{"formula": "3-layer stack of H-MoTe2 in AbA BcB AbA stacking", "case": "anions in capital letters, lowest plane first, field D/ε0 applied along the stacking axis, positive bottom to top, atoms not allowed to move, steps give the vacuum over the slab relative to that under it, omitting the drop the field alone would produce", "xc": "HSE06 on r2SCAN+rVV10 geometries", "remark": "not checked against measurements", "step in electrostatic potential at an applied E-field of -2 V nm⁻¹ [mV]": -3747.2, "step in electrostatic potential at an applied E-field of 0 V nm⁻¹ [mV]": 0.0, "step in electrostatic potential at an applied E-field of 2 V nm⁻¹ [mV]": 3747.2}
{"formula": "two-layer HfS2 with antiparallel alignment and atomic planes ordered AbC AcB from bottom to top", "case": "anions in capital letters, lowest plane first, field D/ε0 applied along the stacking axis, positive bottom to top, atoms not allowed to move, steps give the vacuum over the slab relative to that under it, omitting the drop the field alone would produce", "xc": "r2SCAN+rVV10", "remark": "not checked against measurements", "step in electrostatic potential at an applied E-field of -2 V nm⁻¹ [mV]": -1822.9, "step in electrostatic potential at an applied E-field of -1 V nm⁻¹ [mV]": -894.7, "step in electrostatic potential at an applied E-field of -0.4 V nm⁻¹ [mV]": -338.1, "step in electrostatic potential at an applied E-field of 0 V nm⁻¹ [mV]": 33.1, "step in electrostatic potential at an applied E-field of 0.4 V nm⁻¹ [mV]": 404.2, "step in electrostatic potential at an applied E-field of 1 V nm⁻¹ [mV]": 961.1}
{"formula": "bilayer 3R-WS2 with stacking sequence AbA-BcB from bottom to top", "case": "anions in capital letters, lowest plane first, field D/ε0 applied along the stacking axis, positive bottom to top, atoms not allowed to move, steps give the vacuum over the slab relative to that under it, omitting the drop the field alone would produce", "xc": "DFT-LDA", "remark": "not checked against measurements", "step in electrostatic potential at an applied E-field of -2 V nm⁻¹ [mV]": -2145.4, "step in electrostatic potential at an applied E-field of -1 V nm⁻¹ [mV]": -1112.8, "step in electrostatic potential at an applied E-field of -0.4 V nm⁻¹ [mV]": -493.4, "step in electrostatic potential at an applied E-field of 0 V nm⁻¹ [mV]": -80.3, "step in electrostatic potential at an applied E-field of 0.4 V nm⁻¹ [mV]": 332.7, "step in electrostatic potential at an applied E-field of 1 V nm⁻¹ [mV]": 952.1}
{"formula": "bilayer 3R-MoS2 with stacking sequence AbA-BcB from bottom to top", "case": "anions in capital letters, lowest plane first, field D/ε0 applied along the stacking axis, positive bottom to top, atoms not allowed to move, steps give the vacuum over the slab relative to that under it, omitting the drop the field alone would produce", "xc": "DFT-LDA", "remark": "not checked against measurements", "step in electrostatic potential at an applied E-field of -2 V nm⁻¹ [mV]": -2157.4, "step in electrostatic potential at an applied E-field of -1 V nm⁻¹ [mV]": -1120.9, "step in electrostatic potential at an applied E-field of -0.4 V nm⁻¹ [mV]": -499.1, "step in electrostatic potential at an applied E-field of 0 V nm⁻¹ [mV]": -84.5, "step in electrostatic potential at an applied E-field of 0.4 V nm⁻¹ [mV]": 330.1, "step in electrostatic potential at an applied E-field of 1 V nm⁻¹ [mV]": 951.7}
{"formula": "two-layer SnS2 with antiparallel alignment and atomic planes ordered AbC AcB from bottom to top", "case": "anions in capital letters, lowest plane first, field D/ε0 applied along the stacking axis, positive bottom to top, atoms not allowed to move, steps give the vacuum over the slab relative to that under it, omitting the drop the field alone would produce", "xc": "r2SCAN+rVV10", "remark": "not checked against measurements", "step in electrostatic potential at an applied E-field of -2 V nm⁻¹ [mV]": -1895.8, "step in electrostatic potential at an applied E-field of -1 V nm⁻¹ [mV]": -944.1, "step in electrostatic potential at an applied E-field of -0.4 V nm⁻¹ [mV]": -373.5, "step in electrostatic potential at an applied E-field of 0 V nm⁻¹ [mV]": 7.2, "step in electrostatic potential at an applied E-field of 0.4 V nm⁻¹ [mV]": 387.8, "step in electrostatic potential at an applied E-field of 1 V nm⁻¹ [mV]": 958.5}
{"formula": "AbBcA BaCcB structure of bilayer α-In2Se3 with octahedral sides in and tetrahedral sides out", "case": "anions in capital letters, lowest plane first, field D/ε0 applied along the stacking axis, positive bottom to top, atoms not allowed to move, steps give the vacuum over the slab relative to that under it, omitting the drop the field alone would produce", "xc": "rev-vdW-DF2", "remark": "not checked against measurements", "step in electrostatic potential at an applied E-field of -2 V nm⁻¹ [mV]": -3463.6, "step in electrostatic potential at an applied E-field of -1 V nm⁻¹ [mV]": -1715.3, "step in electrostatic potential at an applied E-field of -0.4 V nm⁻¹ [mV]": -666.8, "step in electrostatic potential at an applied E-field of 0 V nm⁻¹ [mV]": 32.1, "step in electrostatic potential at an applied E-field of 0.4 V nm⁻¹ [mV]": 731.0, "step in electrostatic potential at an applied E-field of 1 V nm⁻¹ [mV]": 1779.4}
{"formula": "vertical heterostructure of anti-aligned MoS2 (bottom, AbA) and WS2 (top, BaB) monolayers", "case": "sites lettered from the bottom, anions in capitals, strained to a common lattice, in an applied vertical field D/ε0, positive upward, atoms held fixed, steps are vacuum above minus below, without the applied field's own drop", "xc": "rev-vdW-DF2", "remark": "not checked against measurements", "step in electrostatic potential at an applied E-field of -2 V nm⁻¹ [mV]": -2045.0, "step in electrostatic potential at an applied E-field of -1 V nm⁻¹ [mV]": -1005.0, "step in electrostatic potential at an applied E-field of -0.4 V nm⁻¹ [mV]": -381.1, "step in electrostatic potential at an applied E-field of 0 V nm⁻¹ [mV]": 34.8, "step in electrostatic potential at an applied E-field of 0.4 V nm⁻¹ [mV]": 450.7, "step in electrostatic potential at an applied E-field of 1 V nm⁻¹ [mV]": 1074.8}
{"formula": "two-layer SnSe2 with antiparallel alignment and atomic planes ordered AbC AcB from bottom to top", "case": "anions in capital letters, lowest plane first, field D/ε0 applied along the stacking axis, positive bottom to top, atoms not allowed to move, steps give the vacuum over the slab relative to that under it, omitting the drop the field alone would produce", "xc": "r2SCAN+rVV10", "remark": "not checked against measurements", "step in electrostatic potential at an applied E-field of -2 V nm⁻¹ [mV]": -2110.8, "step in electrostatic potential at an applied E-field of -1 V nm⁻¹ [mV]": -1046.8, "step in electrostatic potential at an applied E-field of -0.4 V nm⁻¹ [mV]": -408.7, "step in electrostatic potential at an applied E-field of 0 V nm⁻¹ [mV]": 16.7, "step in electrostatic potential at an applied E-field of 0.4 V nm⁻¹ [mV]": 442.3, "step in electrostatic potential at an applied E-field of 1 V nm⁻¹ [mV]": 1080.3}